Simulation summary

| crystal | case | method | WF [eV] |
|---|---|---|---|
| Ag1 Cu1 Sn1 | (001)-oriented film, about 13 Å thick, with indium in place of the outermost tin | r2SCAN meta-GGA | 4.3 |